- VN (space group P-6m2), Ge migration by the vacancy mechanism, on N's site, paired with a vacancy of N: PBEsol on r²SCAN geometries (remark: the same calculation in r2SCAN missed its lab check; a structure wasn't relaxed in its final electronic state) activation energy of diffusion at a fixed vacancy concentration 3.16 eV
- amorphous Ga-Zn oxide (Ga:Zn = 1:1), O atom (bonded to 2 Ga and 1 Zn at 1.82 to 1.95 Å) (the higher in coupling of 2 such), defect-free, quenched sample 6: r²SCAN with semicore states (remark: such values missed their lab check; a learned potential made the glass) quadrupole coupling C_Q of ¹⁷O 6.37 MHz
- zirconium (space group P6_3/mmc, no. 194), gallium impurity atoms dissolved: r²SCAN (remark: this method missed its lab check on differences between solutes) equilibrium activation energy of diffusion by vacancies, from its most stable site 3.19 eV
- gallium antimonide (space group F-43m, no. 216), Sb primary knock-on atom (PKA), bonded to 4 Ga, 144-atom cell at 0 K, kicked about 3° off [111], 68° from pointing at a bonded neighbour, on a line that passes 2.3 Å from the Ga atom 4.5 Å ahead: r²SCAN molecular dynamics greatest kinetic energy of any other atom (after a recoil of 6.91 eV) 0.7 eV, greatest kinetic energy of any other atom (after a recoil of 8.29 eV) 1.4 eV, greatest kinetic energy of any other atom (after a recoil of 9.95 eV) 2.3 eV, greatest kinetic energy of any other atom (after a recoil of 10.9 eV) 2.3 eV, greatest kinetic energy of any other atom (after a recoil of 11.9 eV) 0.8 eV, greatest kinetic energy of any other atom (after a recoil of 13.1 eV) 0.7 eV